r²SCAN+rVV10 run on unsupported (1̄11) nanosheet comprising 5 cationic layers of m-ZrO₂ (P21/c), H₂O adsorbed on both faces, 6 per 44 Å² on each (remark: not checked against measurements) finished: relative energy (references: bulk monoclinic P21/c and free H₂O, 0 K) = -254.9 meV per cation